Calculated properties

When ZrO2 (phase not stated) is measured, the electron affinity is 2.07 eV. When a (1 1 0)-oriented surface of monoclinic ZrO2 (10.9 Å slab) is calculated with r2SCAN+D3(BJ)-ATM, the EA is 1.9 eV.
We ran r2SCAN+rVV10 on a sheet of MgNi3F8 (R-3m) (1 layer) and found that its EA is 4.7 eV.
We ran r2SCAN+D3(BJ) on a 2D sheet of MnCoO4 (C2/m, No. 12) (1-layer-thick film) and found that its EA is 7.7 eV.
We ran HLE17 on a (1 1 0)-oriented surface of SrHN (I4mm, No. 107) (15.9 Å slab) and found that its EA is 1.3 eV.
When a 2D sheet of InSbS (Cm, No. 8) (1-layer-thick film) is calculated with r²SCAN (remark: doubtful), the EA is 5.2 eV.
When the (010) surface of Hg3Zn2SeTe4 (Imm2) (8.9 Å film) is calculated with HISS, the EA is 3.9 eV.
When a (1 1 0)-oriented surface of MgY2Te4 (C2/m, No. 12) (12.2 Å slab) is calculated with optB86b-vdW, the EA is 4.0 eV.
When the (001) surface of BiGaO3 (Pnma) (10.8 Å film) is calculated with N12-SX (remark: doubtful: the cells may differ in a second way, such as a distortion that only some of them made, so their differences needn't come from the stated change), the EA is 1.6 eV.
We ran MGGAC on a 2D sheet of Hf2ZrS4Se2 (C2, No. 5) (3L) and found that its EA is 5.3 eV.
When a (1 0 0)-oriented surface of Mg2CdZn2Te5 (I-4m2, No. 119) (8.9 Å slab) is calculated with LDA, the EA is 3.9 eV.
When a (10-10)-oriented surface of CsVMo2O8 (P-3m1, No. 164) (14.7 Å slab) is calculated with HISS, the EA is 3.4 eV.
When a 2D sheet of Mo2Se3Te (P2/m, No. 10) (1-layer-thick film) is calculated with EV93 (remark: doubtful), the EA is 3.5 eV.
When a (1 0 0)-oriented surface of GdZnAsO (P4/nmm, No. 129) (5.9 Å slab) is calculated with PBEsol+SOC, the EA is 3.3 eV.
When the (110) surface of GaAl4N5 (I4/m) (4.6 Å film) is calculated with LDA, the EA is 3.8 eV.
When a (11-20)-oriented surface of layered LiRhO2 (4.6 Å slab) is calculated with HSE (remark: doubtful: the run may have ended in a false, metastable or unconverged electronic or spin state), the EA is 4.6 eV.
When a (1 1 0)-oriented surface of La3AuS6 (P-1, No. 2) (14.2 Å slab) is calculated with GGA-PBEsol (remark: doubtful: the cells may differ in a second way, such as a distortion that only some of them made, so their differences needn't come from the stated change), the EA is 4.7 eV.
We ran MS1 on a (10-10)-oriented surface of Ca2SnTe3 (P-3m1, No. 164) (11.6 Å slab) and found that its EA is 2.7 eV.
When a (1 0 0)-oriented surface of inverse perovskite Sr3GeO (Pnma, No. 62) (7.1 Å slab) is calculated with HSE, the EA is 1.7 eV.
When a (1 1 0)-oriented surface of Ag2PdSnF8 (P-1, No. 2) (11.2 Å slab) is calculated with vdW-DF-cx, the EA is 5.6 eV.
We ran HSE on the (100) surface of Rb2AsOF5 (I4mm) (11.8 Å film) and found that its EA is 1.9 eV.
We ran r²SCAN on a (0 1 0)-oriented surface of Al5NP3As (Imm2, No. 44) (7.5 Å slab) and found that its EA is 4.0 eV.
We ran r2SCAN+rVV10 on a (0 1 0)-oriented surface of Pb5STe4 (C2/m, No. 12) (9.0 Å slab) and found that its EA is 3.7 eV.
We ran LDA on a 2D sheet of CoCl3 (R-3, No. 148) (2L) and found that its EA is 5.7 eV.
We ran MS-B86bl on a (10-10)-oriented surface of Zn3S2Se (P31m, No. 157) (17.3 Å slab) and found that its EA is 3.4 eV.
We ran PBEsol+D3(BJ) on a 2D sheet of Sn3Se2S4 and found that its EA is 5.1 eV.
When a (11-20)-oriented surface of Ga3Al2P4Sb (R3m, No. 160) (5.9 Å slab) is calculated with r²SCAN, the EA is 4.9 eV.
We ran r²SCAN on the (100) surface of Li2TlMnBr6 (P-1) (10.4 Å film) (remark: doubtful: the cells may differ in a second way, such as a distortion that only some of them made, so their differences needn't come from the stated change) and found that its EA is 6.3 eV.
When a (1 0 0)-oriented surface of Mg2Sn2GeO8 (C2/m, No. 12) (10.0 Å slab) is calculated with HSE, the EA is 3.1 eV.
When the V_Zr^{×} defect in a sheet of ZrSHBr (simulation box of 48 atoms) is calculated with r2SCAN+rVV10 (remark: doubtful), the EA is 5.0 eV.
We ran r²SCAN on a (11-20)-oriented surface of Cs3K2AuAs2 (R-3m, No. 166) (6.0 Å slab) (remark: doubtful: the result may have an error that comes from the set-up or the analysis) and found that its EA is 1.4 eV.
We ran optB88-vdW on a (11-20)-oriented surface of Cs3F2Cl (P-3m1, No. 164) (11.0 Å slab) and found that its EA is 1.4 eV.
When a (1 0 0)-oriented surface of CsCaBr3 (Cmcm, No. 63) (8.6 Å slab) is calculated with HISS, the EA is 2.1 eV.